Hf3ZnN (space group C2/m); r2SCAN; absorptive part of the interband relative permittivity at 3 eV 15; absorptive part of the interband relative permittivity at 5 eV 7.1
hexagonal LaMg2In3 (space group P63/mmc, No. 194); r2SCAN; real permittivity ε′ at 633 nm -17; ε_2 at 633 nm 26
monoclinic Sr3Au4As2 (space group C2/m, No. 12); r²SCAN+rVV10; mean atoms-in-molecules (AIM) basin volume for Sr 18.5 Å3; mean atoms-in-molecules (AIM) basin volume for Au 27.8 Å3; mean atoms-in-molecules (AIM) basin volume for As 26.8 Å3
orthorhombic Bi2CuScSe5 (space group Cmc21, No. 36); r²SCAN+rVV10; mean net atomic charge of Bi from Bader analysis 1.11 e; mean net atomic charge of Cu from Bader analysis 0.35 e; mean net atomic charge of Sc from Bader analysis 1.77 e; mean net atomic charge of Se from Bader analysis -0.87 e